Simulation summary

- In dopant at the coincident-lattice interphase boundary between Cu(111) and body-centred cubic Ta(110), areal solute density 1/0.78 nm⁻², commensurate 14:10 surface cells, θ = 10.2°, ε(Ta) = 3.1%, -2.7%: r²SCAN (remark: this method missed its lab check; an idealized interface, with no sites tried inside the Ta; the conductor would break within itself first) change in ideal work of separation per segregant atom, Rice-Wang thermodynamic model, segregant on the Ta fracture surface (negative if embrittling) -0.49 eV, change in work of separation per unit area (solute on the Ta fracture surface) -0.10 J m⁻²
- β-Si3N4, Mg-vacancy pair (Mg_Si–V_N), charge -2, spin 1/2, on the N site with 3 Si at a mean 1.73 Å, about Cs symmetry, nucleus: N with 3 Si at 1.72 to 1.78 Å, 1.78 Å from the atom with the most spin: HSE ¹⁴N principal hyperfine coupling constant (smallest in magnitude) 7.28 MHz, ¹⁴N A-tensor eigenvalue of intermediate magnitude 7.35 MHz, largest-magnitude principal value of the ¹⁴N hyperfine tensor 9.18 MHz, core-polarization contribution to the ¹⁴N isotropic hyperfine coupling constant -0.30 MHz
- bare Mo(110), ordered monolayer of the carboxylic acid C3H6O2 (R-COOH → RCOO* + ½ H2, R = ethyl), 3.58 molecules per nm², 1 per cell: optB88-vdW on rev-vdW-DF2 geometries (remark: not checked against measurements; a carboxylate has bent over, and binds through its carbon too) energy of reaction per attached molecule starting from the unfunctionalised substrate and the gas (negative if downhill) -2.49 eV
- amorphous hydrogenated silicon with 10 at.% hydrogen content (simulated as H12Si108), one HCl molecule, site of lowest insertion energy in one supercell, nearest atom of the unperturbed glass 2.38 Å from its center, tightest contact H–Si 2.23 Å: r2SCAN on r2SCAN+rVV10 geometries (remark: not checked against measurements; a learned potential made the glass; for the intact gas, which may also react with the glass) solution energy (relative to the free gas, negative if bound) 0.11 eV
- a free-standing (010) film of 6 cation layers cut from monoclinic (P21/c) ZrO2, with 1 × (O replaced by 2 F) on each face per 27 Å² cell: r2SCAN+rVV10 (remark: not checked against measurements) surface energy γ (mean of both faces, relative to the crystal and free HF and H2O at 0 K) 0.32 J m⁻², relative energy (references: monoclinic P21/c bulk, free HF and free H2O, 0 K) 88.1 meV per cation, reaction energy relative to the bare film per O replaced by 2 F, consuming HF and releasing H2O (negative if favorable) -2.151 eV, magnitude of the vacuum-level step across the film 0.00 eV, ionization potential change ΔI compared with the bare slab (bulk valence band top to vacuum level, both faces averaged) 0.17 eV
- zinc-blende Ge0.5Si0.5, Ru-on-Ge substitution, each chemical potential set to the energy per atom of the pure element: r2SCAN with HSE06 band edges (remark: not checked against measurements) formation energy for EF in the middle of the band gap 0.74 eV, equilibrium charge state for a mid-gap Fermi level 0.00 e
- oxygen atom at a regular site near the amorphous Al2O3/amorphous InGa3Zn2O8 interface, 1.2 Å into the amorphous Al2O3 from interface 1, total charge +1, reaction: O-H → H on another O, sought towards the channel's middle: HISS (remark: one path at one site in one model; the products have a lower arrangement; not checked against measurements) ETS − EFS 0.97 eV
- t-Hf0.5Zr0.5O2:Gd (P42/nmc) with 6.25% Gd on the cation sublattice and 1.56% charge-compensating V_O on the O sublattice, in-plane cell vectors of the polar phase's (111) plane scaled by 0% biaxial strain, own orientation of lowest energy, one special quasi-random Hf15Zr15Gd2O63 cell: r²SCAN (remark: the same calculation in r2SCAN+rVV10 missed its lab check; the tetragonal cell is distorted, and is tetragonal only on average) relative energy (polar Pca2_1 film = 0) 19.7 meV per formula unit
- amorphous In-Ga-Zn oxide (In:Ga:Zn = 2:1:1), In atom (with a share of the trapped electrons; neighbours O at 2.06, 2.08 and 2.18 Å; nearest metal In at 2.81 Å; 1.26 Å from the defect) at an O vacancy (charge 0; the missing O was bonded to 2 In and 2 Zn; nearest metals In at 1.3 Å, In at 1.8 Å, Zn at 2.3 Å, Zn at 2.7 Å and Ga at 3.5 Å): HSE06 on r2SCAN geometries (remark: such values missed their lab check, which had only other elements; a learned potential made the glass; includes a lasting rearrangement of the glass; the sign means little, as η is near 1) ¹¹⁵In NQCC (C_Q) 269 MHz, asymmetry parameter of the nuclear quadrupole interaction 0.96
- gas-phase ion-pair formation e⁻ + SiBr(NMe2) → SiBr⁺ + NMe2⁻ + e⁻: PBE0-D3(BJ)//ωB97X-D3(BJ) (remark: not checked against measurements) thermochemical onset at 0 K 10.84 eV
- Si(100)-(2×1), with one H on each dimer atom, reaction Si-H* + PH3 → Si-PH2* + H2, 1.18 nm² cell: optB88-vdW//r2SCAN+rVV10 (remark: not checked against measurements) energy of the adsorbed products relative to the separated reactants -0.39 eV, net reaction energy with reactants and products at infinite separation -0.33 eV, desorption energy E_des of the gas-phase product 0.05 eV
- 4H-SiC (P63mc), Sr on Si's site, 4H polytype, quasi-cubic (k) Si site, charge -2: PBEsol (partly with r2SCAN force constants) + T-matrix (remark: not checked against measurements; the defect's scattering is probably a little low; a weak resonance can come from the cell's size; from a small supercell, whose images affect the defect strongly) resonance frequency for phonon scattering 3.0 THz
- a-In–Ga–Zn–O with cation ratio In:Ga:Zn = 1:1:2, O atom (neighbours Zn at 1.95 Å (which has 4 O), In at 2.16 Å (5 O), In at 2.17 Å (5 O); 3.26 Å from the defect) at an O vacancy holding one H (charge 0; as H on metal; the missing O was bonded to 1 In, 1 Ga and 2 Zn; nearest metals In at 2.0 Å, In at 2.0 Å, Zn at 2.1 Å, Ga at 2.6 Å and Zn at 3.3 Å): HSE06 on r2SCAN geometries (remark: a learned potential made the glass; it may ionize in a larger cell; this form is never the stable one in HSE06) s contribution to the local spin moment in the PAW sphere 0.010 electrons, on-site p spin magnetisation within the PAW radius 0.040 electrons
- gas-phase reaction Hf(OMe)3(OiPr) → Hf(OH)(OMe)3 + propene: ωB97M-V//PBE0-D3(BJ) (remark: not checked against measurements) ΔH_rxn at 298 K 66.5 kJ/mol, ΔGr at 298 K and 1 bar 8 kJ/mol, ΔGr at 500 K and 1 bar -34 kJ/mol, ΔGr at 700 K and 1 bar -77 kJ/mol
- the reaction Ti(NH)I2* → Ti(HI)NI* on N/Ti-terminated TiN(100): harmonic transition-state theory on r2SCAN+rVV10//rev-vdW-DF2 (remark: the same calculation in rev-vdW-DF2 missed its lab check on barriers) log10 of the forward rate coefficient in s⁻¹ at 200 °C -17.9, log10 of the forward rate coefficient in s⁻¹ at 300 °C -12.4, log10 of the forward rate coefficient in s⁻¹ at 400 °C -8.6, common logarithm of the rate constant of the back reaction in s⁻¹ at 300 °C 10.4
- intrinsic stacking fault on (1 1 1) with displacement vector 1/6[1 1 -2] in fcc Rh: GGA-PBEsol (remark: not checked against measurements) stacking fault energy 0.228 J/m²
- TiO2 (anatase, 8 f.u.) with 1 of the Ti sites occupied by Mg and 1 of the O sites vacant, energetically most favorable arrangement found, no external stress, Cm space group, axes of the anatase parent cell with a ≤ b: LDA (remark: not checked against measurements; the anatase cell is probably only metastable) lattice parameter a 3.694 Å, lattice parameter b 3.830 Å, lattice constant c 9.762 Å, volume per formula unit 34.50 Å³, maximum lattice angle deviation from 90° 2.4 deg
- AlH(dmap) adsorbed on Al/Ni-terminated NiAl(110), dmap: 1-dimethylamino-2-propoxide: rev-vdW-DF2 Bader charge on the adsorbate (net) 0.37 e, ΔΦ upon adsorption (1 adsorbate per 0.94 nm²) -1.76 eV, highest harmonic vibrational frequency of the adsorbate 3047 cm⁻¹
- bare Ru(0001) surface, surface Ru atom (bonded to 9 Ru, and to N of the adsorbate; 0.1 Å above the adsorbate-free surface's top heavy atom; one of 2 alike) beside intact adsorbed Zr(NMe2)4, adsorbed at a surface density of 0.99 × 10¹⁴ per cm²: r2SCAN+rVV10 minimum bond distance r_min(Ru–Ru) 2.63 Å, longest Ru–Ru bond length 2.89 Å, ruthenium–nitrogen bond distance to the adsorbate 2.22 Å
- amorphous Hf2Si2O5N2 network, reaction Hf-N + HF → Hf-F + H-N of one molecule with one Hf-N bond, average of 3 typical bonds: PBE0-D3(BJ) on r2SCAN+rVV10 geometries (remark: the same calculation in r2SCAN+rVV10 missed its lab check on reaction energies; a learned potential made the glass; the search is unsure in glasses with a metal; many such bonds gave no path; at some sites the attacked bond doesn't fully break) net reaction energy E_rxn (reference: molecule in vacuum and empty glass matrix, negative values favorable) -0.53 eV
- Cl⁻ production by DEA to gas-phase NFCl2 with NFCl as the neutral fragment: B2GP-PLYP-D3(BJ)//ωB97X-D3(BJ) (remark: not checked against measurements) thermochemical onset at 0 K -2.12 eV
- wurtzite AlN, H-N pair (H_i–N_i), charge -1, spin 1/2, about Cs symmetry, nucleus: N with 4 Al at 1.76 to 1.94 Å and 1 N at 2.00 Å, part of the defect and with the most spin: HSE (remark: this charge is never the stable one) ¹⁴N principal hyperfine coupling constant (smallest in magnitude) -1.54 MHz, ¹⁴N A-tensor eigenvalue of intermediate magnitude -2.13 MHz, largest-magnitude principal value of the ¹⁴N hyperfine tensor 95.4 MHz, core-polarization contribution to the ¹⁴N isotropic hyperfine coupling constant -33.0 MHz
- SiH3SiHSiH3 on Si-terminated h-MoSi2(10-11): r2SCAN+rVV10//rev-vdW-DF2 (remark: the same calculation in rev-vdW-DF2 missed its lab check; some starts fell apart, so it may be short-lived) formation energy with SiH4(g) and H2(g) as reference states -1.14 eV
- gas-phase dissociation TiCl3(NEtMe) → TiCl2(NEtMe) + Cl: r2SCAN-D4//ωB97X-D3(BJ) (remark: not checked against measurements) bond dissociation energy D_0 4.41 eV
- gaseous GeMe3(OAc)⁻, doublet, in loosely held pieces, anion of: (acetato)trimethylgermane: ωB97X-D3(BJ) (remark: the ion is at best metastable) shortest Ge–C distance 1.962 Å, shortest Ge–O distance 3.281 Å
- a-In–Ga–Zn–O with cation ratio In:Ga:Zn = 4:1:1, O atom (bonded to 2 In and 1 Ga at 1.85 to 2.12 Å), quenched, defect-free, sample ID 3: r2SCAN with semicore states (remark: such values missed their lab check; a learned potential made the glass) electric quadrupole coupling constant C_Q of the O-17 nucleus 5.27 MHz
- Ta4N3 (I4/mmm), Ta migration by the vacancy mechanism, an ordered alloy, self-diffusion: optB86b-vdW on r2SCAN geometries (remark: not checked against measurements; activation energies built on it missed their lab check) migration barrier within the (001) plane 3.46 eV, upper bound on the 3D migration barrier 4.88 eV
- SiO2 on Si0.75Ge0.25(001) coherently strained to Si, Si dangling bond (backed by two Si and one Ge, a model of the Pb1 centre) near the interface, 1.0 Å into the Si0.75Ge0.25 from interface 1, total charge 0, reaction: Si-H + H2O → Si-OH + H2: r2SCAN+rVV10 (remark: one path at one site in one model; the products have a lower arrangement; not checked against measurements) ETS − EFS 1.47 eV, EFS − EIS 0.59 eV
- isolated system of one neutral fluorine atom and one neutral lutetium atom, lowest-energy electronic state found: scalar-relativistic r2SCAN energy separation of the two lowest-lying electronic configurations found at an internuclear distance of 0.8 Å 0.07 eV, energy separation of the two lowest-lying electronic configurations found at an internuclear distance of 0.9 Å 0.88 eV, energy separation of the two lowest-lying electronic configurations found at an internuclear distance of 1 Å 0.26 eV, energy separation of the two lowest-lying electronic configurations found at an internuclear distance of 1.1 Å 0.97 eV
- IrCp(CO)2/O3 thermal ALD process for Ir on Ir(211), doses: 10 Pa for 2 s then 100 Pa for 10 s, with 5 s purges: a mean-field microkinetic model on r2SCAN+rVV10//rev-vdW-DF2 (worse than guessing on published processes) (remark: this model missed its lab check; every site acts as a step edge in the model; the precursor already loosens a ligand as it lands; the model has no sink for the precursor's carbon, so any that stays limits growth; no sign that the precursor is stable; saturation is unsure, as dense layers rebuild the surface) highest temperature of the ALD window, scanned from 50 to 400 °C 400 °C
- O vacancy filled by one H in amorphous In-Ga-Zn oxide, In:Ga:Zn atomic ratio 5:1:6, site-averaged: HISS (remark: a learned potential made the glass; not checked against measurements; leaves out levels buried in the valence band, so may be too shallow; some of its traps are shallow in r2SCAN, and may ionise in a larger cell) occupied Kohn–Sham defect level relative to the CBM, q = -1 -1.03 eV
- reaction AlH(MeCp)* → Al(MeCp)* + H* on Al/Sc-terminated Al3Sc(111): r2SCAN+rVV10//rev-vdW-DF2 (remark: this method puts whole depositions too far uphill) ΔEr (each adsorbed species calculated separately) -0.24 eV